{"formula": "NiCo5", "sg": "C2/m, monoclinic", "xc": "r²SCAN", "mean Co Bader volume [Å3]": 10.7, "mean Ni Bader volume [Å3]": 11.0}
{"formula": "Pt2EuCeGe4", "sg": "Amm2, orthorhombic", "xc": "r²SCAN", "mean Ce Bader volume [Å3]": 21.5, "mean Eu Bader volume [Å3]": 19.7, "mean Pt Bader volume [Å3]": 23.4, "mean Ge Bader volume [Å3]": 19.6}
{"formula": "HoNiO3", "sg": "Pnma", "xc": "r2SCAN+U", "mean Ho Bader volume [Å3]": 12.2, "mean Ni Bader volume [Å3]": 7.3, "mean O Bader volume [Å3]": 10.9}
{"formula": "La5Si5I3", "sg": "C2/m, monoclinic", "xc": "r2SCAN+rVV10", "mean La Bader volume [Å3]": 23.8, "mean Si Bader volume [Å3]": 25.3, "mean I Bader volume [Å3]": 44.6}
{"formula": "V6SiC4", "sg": "Cmcm", "xc": "r²SCAN", "mean V Bader volume [Å3]": 8.6, "mean Si Bader volume [Å3]": 17.6, "mean C Bader volume [Å3]": 10.6}
{"formula": "Pt3Ca2Ge4", "sg": "Cmce, orthorhombic", "xc": "r²SCAN", "mean Ca Bader volume [Å3]": 13.0, "mean Pt Bader volume [Å3]": 22.4, "mean Ge Bader volume [Å3]": 17.6}
{"formula": "PdRhMgSc", "sg": "F-43m, cubic", "xc": "r²SCAN", "mean Sc Bader volume [Å3]": 10.1, "mean Mg Bader volume [Å3]": 5.5, "mean Rh Bader volume [Å3]": 25.1, "mean Pd Bader volume [Å3]": 23.8}
{"formula": "Li4ScF7", "sg": "F-43m", "xc": "r²SCAN", "mean Li Bader volume [Å3]": 2.9, "mean Sc Bader volume [Å3]": 8.2, "mean F Bader volume [Å3]": 16.9}
{"formula": "Co4Ga3Ge", "sg": "P4/mmm", "xc": "r²SCAN", "mean Co Bader volume [Å3]": 11.7, "mean Ga Bader volume [Å3]": 11.5, "mean Ge Bader volume [Å3]": 12.6}
{"formula": "ZrNp3Rb2O12", "sg": "R-3m, rhombohedral", "xc": "r2SCAN+U", "mean Rb Bader volume [Å3]": 32.1, "mean Np Bader volume [Å3]": 14.0, "mean Zr Bader volume [Å3]": 10.1, "mean O Bader volume [Å3]": 17.0}
{"formula": "Pt9Pd2V", "sg": "P4/mmm, tetragonal", "xc": "r²SCAN", "mean V Bader volume [Å3]": 8.9, "mean Pd Bader volume [Å3]": 13.6, "mean Pt Bader volume [Å3]": 16.0}
{"formula": "CaBa3Te4", "sg": "Cmmm, orthorhombic", "xc": "r2SCAN+rVV10", "mean Ba Bader volume [Å3]": 29.2, "mean Ca Bader volume [Å3]": 16.3, "mean Te Bader volume [Å3]": 54.8}
{"formula": "LiIn2SnBr5", "sg": "Cmc21", "xc": "r2SCAN+rVV10", "mean Li Bader volume [Å3]": 3.8, "mean In Bader volume [Å3]": 29.5, "mean Sn Bader volume [Å3]": 25.2, "mean Br Bader volume [Å3]": 37.3}
{"formula": "InPd6Sr2P", "sg": "Pmmn, orthorhombic", "xc": "r²SCAN", "mean Sr Bader volume [Å3]": 19.0, "mean Pd Bader volume [Å3]": 22.3, "mean In Bader volume [Å3]": 21.8, "mean P Bader volume [Å3]": 14.8}
{"formula": "hexagonal Ga3Pu", "xc": "r²SCAN", "mean Pu Bader volume [Å3]": 21.7, "mean Ga Bader volume [Å3]": 18.8}
{"formula": "SnY3S6", "sg": "Cmc21, orthorhombic", "xc": "r²SCAN", "mean Y Bader volume [Å3]": 14.7, "mean Sn Bader volume [Å3]": 20.7, "mean S Bader volume [Å3]": 28.6}
{"formula": "AlPdPt2", "sg": "P4/mbm, tetragonal", "xc": "r²SCAN", "mean Pt Bader volume [Å3]": 18.7, "mean Pd Bader volume [Å3]": 16.7, "mean Al Bader volume [Å3]": 5.2}
{"formula": "Ta3InS6", "sg": "P63/mcm, hexagonal", "xc": "r²SCAN", "mean In Bader volume [Å3]": 31.7, "mean Ta Bader volume [Å3]": 12.9, "mean S Bader volume [Å3]": 24.9}
{"formula": "Ni2AuAl3", "sg": "P4/mmm", "xc": "r²SCAN", "mean Ni Bader volume [Å3]": 18.3, "mean Au Bader volume [Å3]": 22.9, "mean Al Bader volume [Å3]": 6.5}
{"formula": "SnAg3Mg", "sg": "Cmcm, orthorhombic", "xc": "r²SCAN", "mean Mg Bader volume [Å3]": 6.3, "mean Ag Bader volume [Å3]": 20.8, "mean Sn Bader volume [Å3]": 25.9}
{"formula": "PtRh2Ti", "sg": "P4/mmm, tetragonal", "xc": "r²SCAN", "mean Ti Bader volume [Å3]": 8.8, "mean Rh Bader volume [Å3]": 15.3, "mean Pt Bader volume [Å3]": 17.6}
{"formula": "Mg14CrBi", "sg": "Amm2", "xc": "r²SCAN", "mean Mg Bader volume [Å3]": 15.6, "mean Cr Bader volume [Å3]": 49.2, "mean Bi Bader volume [Å3]": 47.9}
{"formula": "Co5V3Ti4", "sg": "Amm2, orthorhombic", "xc": "r²SCAN", "mean Ti Bader volume [Å3]": 10.5, "mean V Bader volume [Å3]": 12.2, "mean Co Bader volume [Å3]": 15.2}
{"formula": "Ga3Pd12Mo", "sg": "P4/mmm, tetragonal", "xc": "r²SCAN", "mean Mo Bader volume [Å3]": 13.2, "mean Pd Bader volume [Å3]": 15.5, "mean Ga Bader volume [Å3]": 12.1}
{"formula": "Nb4Ta2Ti5", "sg": "C2/m, monoclinic", "xc": "r²SCAN", "mean Ti Bader volume [Å3]": 13.7, "mean Ta Bader volume [Å3]": 20.9, "mean Nb Bader volume [Å3]": 21.2}
{"formula": "Au2Cu5Pd2", "sg": "C2/m, monoclinic", "xc": "r²SCAN", "mean Pd Bader volume [Å3]": 15.7, "mean Cu Bader volume [Å3]": 11.2, "mean Au Bader volume [Å3]": 17.5}
{"formula": "VBe2CsCl8", "sg": "R-3, rhombohedral", "xc": "r2SCAN+U+rVV10", "mean Cs Bader volume [Å3]": 35.5, "mean Be Bader volume [Å3]": 1.8, "mean V Bader volume [Å3]": 9.4, "mean Cl Bader volume [Å3]": 28.8}
{"formula": "Ga2Pd4ZrHf", "sg": "P-6m2, hexagonal", "xc": "r²SCAN", "mean Hf Bader volume [Å3]": 14.0, "mean Zr Bader volume [Å3]": 14.1, "mean Pd Bader volume [Å3]": 19.5, "mean Ga Bader volume [Å3]": 14.6}
{"formula": "Al2Au3Ag", "sg": "C2/m, monoclinic", "xc": "r²SCAN", "mean Ag Bader volume [Å3]": 16.7, "mean Au Bader volume [Å3]": 23.6, "mean Al Bader volume [Å3]": 7.5}
{"formula": "Zn3CuLa2Ge4", "sg": "P-4m2, tetragonal", "xc": "r²SCAN", "mean La Bader volume [Å3]": 22.5, "mean Cu Bader volume [Å3]": 15.6, "mean Zn Bader volume [Å3]": 15.2, "mean Ge Bader volume [Å3]": 21.9}
{"formula": "Ni2Ti2Sc", "sg": "P4/mbm, tetragonal", "xc": "r²SCAN", "mean Sc Bader volume [Å3]": 12.7, "mean Ti Bader volume [Å3]": 11.8, "mean Ni Bader volume [Å3]": 19.9}
{"formula": "NiLa2O3F2", "sg": "Cccm, orthorhombic", "xc": "r2SCAN+U", "mean La Bader volume [Å3]": 17.9, "mean Ni Bader volume [Å3]": 8.8, "mean O Bader volume [Å3]": 12.1, "mean F Bader volume [Å3]": 12.8}